Compound  Case  Theory  Theoretical band gap [eV]
CaCo$_2$Si$_2$  (100) slab, ≈10 Å thick, Co → Ni substitution at the outermost Co sites  DFT-HSE06  0.00